Computed values

* LiFeMo2O8 (P-1): r2SCAN+U formation energy -1.97 eV per atom